Calculated properties

SrBiSe$_{2}$F, point defect Si$_\text{Bi}$ in a sheet, 1/4 substitution | r2SCAN+rVV10 | theoretical energy separation between the highest filled and lowest empty states: 0.141 eV
ordered GaTe$_{0.5}$Se$_{0.5}$ in #156, atomically thin sheet, number of layers: 2 | PBE0@PBE (remark: doubtful) | EA: 3.22 eV
CaSn$_{2}$Te$_{3}$ in #71 | HSE03 | theoretical min. direct gap: 0.930 eV
OsRuP4 in P2/m | PBEsol | electron effective mass m*: 0.78 m_e
NaNdSe$_{2}$ in #166 | SevenNet-l3i5 (machine-learned potential) | E$_{form}$: -1.69 eV per atom
Sc3Si2 in P4/mbm, As substituting for Si, 1 in 12 | HISS | DOS near E$_{F}$ (about ±0.4 eV): 0.523 states/eV per atom
Pt4ZnAl3 in I4/mmm, (100) surface, 10.0 Å film | vdW-DF3-opt1 (remark: doubtful: it includes the strain energy of another functional's geometry) | γ$_{surf}$: 1.58 J m-2
MgLa2Y in P4mm, neutral La vacancy (next to 8 La and 4 Mg), 32-atom cell | r2SCAN+SOC | DOS near E$_{F}$ (about ±0.4 eV): 1.187 states/eV per atom